Formula; Space group; Case; Method; Result
Sc2Y2CAs2; I4/mmm, no. 139; -; OFR2; density of states within about 0.2 eV of the Fermi level 0.854 states/eV per atom
CaYSn2; Amm2; -; BEEF-vdW; "density of states within about 0.2 eV of the Fermi level 0.655 states/eV per atom; mean Fermi velocity 3.783 10⁵ m/s"
NiMoTiHf; F-43m, no. 216; -; hybrid DFT (HSE06); "density of states within about 0.2 eV of the Fermi level 0.365 states/eV per atom; mean Fermi velocity 4.342 10⁵ m/s; shear modulus (Hill average) 79.52 GPa; Young's modulus (Hill average) 206.5 GPa; elastic constant C11 302.7 GPa; elastic constant C12 104.4 GPa"
RhCoTa; C2/m, no. 12; -1% biaxial strain in the (001) plane; hybrid DFT (HSE06); "density of states within about 0.2 eV of the Fermi level 0.404 states/eV per atom; energy relative to the unstrained cell 4.240 meV/atom; mean in-plane stress, positive in tension -5.003 GPa"
Al3RhWTi; Amm2, no. 38; -; DFT (r2SCAN); "density of states within about 0.2 eV of the Fermi level 0.551 states/eV per atom; Drude plasma energy (mean over directions) 3.118 eV; resistivity times mean free path, ρλ (mean over directions) 18.72 10⁻¹⁶ Ω m²"
A15 V3Ge; -; -1.5% uniaxial strain along [001]; DFT (r2SCAN); "density of states within about 0.2 eV of the Fermi level 1.332 states/eV per atom; energy relative to the unstrained cell 0.925 meV/atom; uniaxial stress, positive in tension -2.675 GPa"
BaPtSn2; R-3m; -; hybrid DFT (HSE06); "density of states within about 0.2 eV of the Fermi level 0.311 states/eV per atom; mean Fermi velocity 7.948 10⁵ m/s"
ordered Ge0.5Si2.5C; Amm2, no. 38; -; GFN1-xTB (tight binding); density of states within about 0.2 eV of the Fermi level 0.155 states/eV per atom
Ti3S3Se2Te; R3, no. 146; at 0.5 GPa; DFT (r2SCAN); density of states within about 0.2 eV of the Fermi level 0.258 states/eV per atom
GaCuMg4; I422, no. 97; -; DFT (r2SCAN); density of states within about 0.2 eV of the Fermi level 0.351 states/eV per atom
T′-La2CuO4; I4/mmm; -1% biaxial strain in the (001) plane; DFT (LDA); density of states within about 0.2 eV of the Fermi level 0.152 states/eV per atom
LiRuAs; P-62m; -; DFT-PBEsol; "density of states within about 0.2 eV of the Fermi level 0.324 states/eV per atom; shear modulus (Hill average) 52.41 GPa; Young's modulus (Hill average) 138.1 GPa; elastic constant C11 261.6 GPa; elastic constant C12 116.1 GPa; elastic constant C13 110.7 GPa"